DFT (r2SCAN) run on rhombohedral MnSc₃Se₆ [R3̄] finished: Curie point Tc = 73 K, magnetic transition temperature from mean-field theory (MFT) = 99 K, Weiss temperature θW = 83 K, energy width of the spin-wave spectrum = 28 meV, stiffness constant D in the magnon dispersion E = Dq² = 88 meV Å², micromagnetic exchange stiffness = 0.59 pJ/m
DFT (r2SCAN) run on hexagonal HfZn₂ [P6₃/mmc] finished: CIELAB lightness L* = 73, a* = 2, yellowness (b*) = 3, CIELAB chroma C* = 4